First-principles data

Within r2SCAN with the RPA's correction, a neutral Pt vacancy in L12 LuPt3 in Pm-3m is found to have a platinum vacancy energy E_vac with the random-phase approximation (RPA) correction of 1.98 eV.